First-principles data

a-InGaZnO (In:Ga:Zn = 10:1:1), O atom (bonded to 3 In and 1 Zn; 3.90 Å from the defect) at an O vacancy holding two H (charge +2; as one H on metal and a hydroxyl; the missing O was bonded to 2 Ga and 1 Zn; nearest metals Ga at 1.8 Å, Zn at 1.9 Å, Ga at 2.8 Å, Ga at 3.2 Å and In at 3.5 Å); LAK on r2SCAN geometries (remark: such values missed their lab check; a learned potential made the glass); quadrupole coupling C_Q of ¹⁷O: 3.59 MHz
4H-carborundum [#186], pair made of a boron substitutional on silicon and a scandium substitutional on silicon, 4H polytype, charge 0, on the Si site with 4 C at 1.88 to 1.89 Å, atom: Sc with 5 C at 2.11 to 2.90 Å, part of the defect; r2SCAN ΔSCF (remark: such values missed their lab check, which had only other elements); core-level Sc 2p binding-energy shift (relative to Sc on Si's site at charge -1): 1.36 eV; initial-state part of the Sc 2p shift (relative to Sc on Si's site at charge -1): 1.51 eV; final-state (screening) part of the Sc 2p shift (relative to Sc on Si's site at charge -1): -0.15 eV
H2O adsorbed on Ru(0001) precovered with 1.9 (MeCp) per nm², 1.59 nm² cell; rev-vdW-DF2 (remark: this method missed its lab check on clean surfaces; the clean surface's cell may differ in width); change in adsorption energy from the clean surface (positive if weaker): 0.08 eV
O elimination from adsorbed MoOBr to adsorbed MoBr on Si-terminated Mo3Si(110) already carrying 8.9 O/nm², 1.35 nm² cell; rev-vdW-DF2 (remark: this method puts whole depositions too far uphill; the surface itself rearranges; the layer rearranges into a lower form than its reference; the layer has a lower arrangement that the search missed); reaction energy (each species adsorbed separately): -0.09 eV
gaseous Y(MeCp)3, name: tris(methylcyclopentadienyl)yttrium; binary-encounter-Bethe (BEB) theory on G0W0 levels//ωB97X-D3(BJ) (remark: not checked against measurements); peak total electron-impact ionization cross section: 51.1 Å²; electron energy at the peak of the ionization cross section: 70 eV
Si40O40N18C10H14 model of amorphous SiOCN with 11 at.% hydrogen, reaction Si-N + CH3OH → Si-OCH3 + H-N of one molecule with one Si-N bond, at one 1.75 Å bond picked for a low product, with the attacked Si bonded to 2 O and 2 N, and the leaving N to 3 Si at angles of 125° and 126° to the bond; PBE0-D3(BJ) on r2SCAN+rVV10 geometries (remark: the glass is a bond-switching model); computed gap of the cell at Γ (before the molecule comes): 6.04 eV; computed gap of the cell at Γ (with the molecule beside it, before it reacts): 6.06 eV; computed gap of the cell at Γ (at the transition state): 6.18 eV; computed gap of the cell at Γ (in the product): 6.05 eV
formation of [Te(PO4)(OH)5]²⁻(aq) and H⁺(aq) from [Te(HPO4)(OH)5]⁻(aq), ligand, in any protonation state: phosphate; r2SCAN-D4/SMD//B3LYP-D4 with no outer waters and a literature proton hydration energy (remark: the same calculation in ωB97M-V/SMD missed its lab check; the method's mean absolute error on like measurements is 4.0 log units); pKa at 25 °C: 7.5
surface decomposition of SiH3I* to SiH2I* + H* on the Si termination of Mo5Si3(110); rev-vdW-DF2 (remark: not checked against measurements); reaction energy (each species adsorbed separately): -0.77 eV
α-quartz SiO2 [P3221], Ga on Si's site next to Ge on Si's site, charge 0, spin 1/2, about C1 symmetry; HSE (remark: HSE06, which gave the structure, may spread the hole too far); net spin on all the Ga atoms: -0.01 electrons; net spin on all the Ge atoms: -0.01 electrons; net spin on all the O atoms: 1.02 electrons; net spin on all the Si atoms: 0.00 electrons
ZrO2(-111) (monoclinic, hydroxylated, bridging OH at 4.5 nm⁻²), surface O atom (bonded to Zr, and to Hf of the adsorbate; accepting an H bond from O; 0.4 Å above the adsorbate-free surface's top heavy atom) beside the adsorbed product of the step O-Hf(NEtMe)3* + H2O → O-Hf(NEtMe)2(OH)* + HNEtMe (earlier: Hf(NEtMe)4 binds at O-H and loses NEtMe as HNEtMe), coverage 0.75 per nm²; HSE06 ΔSCF on r2SCAN+rVV10 geometries (remark: its lab check passed, but had no case like this; the product may have lower forms); core-level O 1s binding energy (from the vacuum level of the adsorbate-free surface, calibrated to one measured line): 534.50 eV; core-level O 1s binding-energy shift (relative to the substrate's own line): -0.13 eV
tetragonal (P42/nmc) ZrO2 with Ga on 6.25% of the cation sites and compensating vacancies on 1.56% of the O sites, clamped to the polar phase's (111) plane at +3% biaxial strain, in its own lowest orientation, one quasi-random Zr30Ga2O63 cell; HSE06 on r2SCAN+rVV10 geometries (remark: not checked against measurements; the polar phase is strongly distorted; the tetragonal cell is distorted, and is tetragonal only on average); highest filled level relative to the polar Pca21 film's (aligned at the anions): -0.12 eV; lowest empty level relative to the polar Pca21 film's (aligned at the anions): 0.19 eV
gaseous MoCl4(OEt), name: tetrachloro(ethoxo)molybdenum; binary-encounter-Bethe (BEB) theory on G0W0 levels//ωB97X-D3(BJ) (remark: not checked against measurements); peak total electron-impact ionization cross section: 26.1 Å²; electron energy at the peak of the ionization cross section: 72 eV
HfZrO4 (hafnium zirconate) [#7], pair made of a carbon substitutional on oxygen and a gallium substitutional on hafnium, polar orthorhombic phase, Hf and Zr in alternate (001) planes, charge +3, at a 3-fold site of O, C1 symmetry, local vibrational mode: the 2nd highest of 4; HSE06 at r2SCAN's lattice (remark: its lab check passed, but had no case like this; the structure may be metastable in r2SCAN); harmonic wavenumber: 1001 cm-1
hydroxylated anatase TiO2(001), with 4.7 terminal OH per nm², C atom (in C8H25N4Ti; bonded to 3 H and N; one of 8 alike) of reacted Ti(NMe2)4 (turned into C8H25N4Ti (with H from the slab, on O)), coverage 0.78 per nm²; PBEsol ΔSCF on r2SCAN+rVV10 geometries (remark: its lab check passed, but had no case like this; the real surface's full reconstruction is left out; other products may be lower); core-level C 1s binding energy (from the vacuum level of the adsorbate-free surface, calibrated to one measured line): 291.18 eV
Si0.5Ge0.5(100)-(2×1), with one Cl on each dimer atom, surface Ge atom (bonded to 3 Si, and to N of the adsorbate; 2.1 Å below the adsorbate-free surface's top heavy atom) beside intact adsorbed pyridine, coverage 0.82 per nm²; r2SCAN ΔSCF on r2SCAN+rVV10 geometries (remark: one random arrangement of the alloy; a 3p hole stands in for the 3d one; a bond of the surface opens); core-level Ge 3d5/2 binding energy (from the vacuum level of the adsorbate-free surface, calibrated to one measured line): 35.74 eV; core-level Ge 3d5/2 binding-energy shift (relative to the substrate's own line): 0.75 eV; initial-state part of the Ge 3d5/2 shift (relative to the substrate's own line): 0.58 eV; final-state (screening) part of the Ge 3d5/2 shift (relative to the substrate's own line): 0.17 eV
B+La co-substituted AlN in the zinc blende structure (cation site fractions: B 4.17%, La 4.17%), stress-free, one quasi-random Al44B2La2N48 cell; r2SCAN+rVV10; mean Bader charge of Al: 2.49 e; mean Bader charge of La: 1.78 e; mean Bader charge of B: 2.14 e; mean Bader charge of N: -2.44 e